Calculations on Ru3RhCo6 (space group P3m1) (+1.5% uniaxial strain along [1-100]) with SevenNet-l3i5 (machine-learned potential) yield a ΔE vs. the undeformed cell of 1.784 meV per atom and a stress along the uniaxial loading direction (positive for tension) of 3.065 GPa.

With HSE06, we obtain for rhombohedral FeNaO3 (space group R-3, rhombohedral) a computed lowest direct band-gap energy E_dir of 2.648 eV and a max. atomic spin moment m_s of 2.811 Bohr magnetons.